{"compound": "Ge3N4 (germanium nitride)", "space_group": "#220", "system": "C-on-N substitution (CN), 1 in every 16 substituted", "method": "DFT-PBEsol", "ΔE_sub [eV]": 2.45}
{"compound": "CuGaSe2", "space_group": "P3m1", "system": "Sn substituting for Ga, 1 in 9", "method": "PET-OMat-S (machine-learned potential)", "ΔE_sub [eV]": 0.81}
{"compound": "Ta6CN2", "space_group": "#162", "system": "S-on-N substitution (SN), 1 in every 6 substituted", "method": "DFT (LDA)", "remark": "doubtful: it includes the strain energy of another functional's geometry", "ΔE_sub [eV]": 3.25}
{"compound": "BaGa2", "space_group": "#129", "system": "Zn-on-Ga substitution (ZnGa) (site 2 of 2), 1 in every 16 substituted", "method": "DFT-PBEsol", "ΔE_sub [eV]": 0.55}